[r²SCAN+rVV10] β-Si3N4(0001) surface terminated with 6.0 NH2 and 6.0 NH per nm², band of the antisymmetric N-H stretch of weakly hydrogen-bonded NH2 bonded to Si (4 modes per cell) at the reacting site after the step N-H* + MoF6 → N-MoF5* + HF, cell area 1.5 nm² (remark: such values missed their lab check in r2SCAN+rVV10; the product may have lower forms): harmonic wavenumber of the band's lowest mode = 3586 cm-1, harmonic wavenumber of the band's highest mode = 3634 cm-1
[r²SCAN+rVV10] clean Si(111)-2×2 with adatoms, band of the umbrella of SiH3 bonded to Si (2 modes per cell) at the reacting site after the step Si2H6(g) → SiH3* + SiH3* (at an adatom and the nearest rest atom (bare Si and bare Si)), 1.5 nm² cell (remark: the product may have lower forms): harmonic wavenumber of the band's lowest mode = 846 cm-1, harmonic wavenumber of the band's highest mode = 865 cm-1